* Y-V-Al compound YVAl$_6$ (space group Cmmm, No. 65), Amm2 configuration, 80% heteroatomic pairs: PBE (remark: doubtful: it includes the strain energy of another functional's geometry) ΔH$_f$ -0.24 eV/atom
* VSiO$_4$ (space group I4$_1$md, No. 109): r2SCAN ΔH$_f$ -2.77 eV/atom
* lead zirconium oxide (PbZrO$_3$) (space group P4mm, No. 99): PBEsol (remark: doubtful: it includes the strain energy of another functional's geometry) ΔH$_f$ -2.56 eV/atom
* In2Ga5P7 (space group R3m): PET-OMAD-S (machine-learned potential) ΔH$_f$ -0.32 eV/atom
* Mg$_4$GeSnO$_8$ (space group P2/m, No. 10): MACE-MPA-0+D3(BJ) (machine-learned potential) ΔH$_f$ -2.49 eV/atom
* ordered Ti$_{0.25}$Zr$_{0.75}$O$_2$ (space group I4/mmm, No. 139): PBE ΔH$_f$ -3.17 eV/atom
* CaNi2SiO6 (space group Cc): PBE+U ΔH$_f$ -2.10 eV/atom
* CoNiSn (space group P3m1): PET-OMat-S (machine-learned potential) ΔH$_f$ -0.01 eV/atom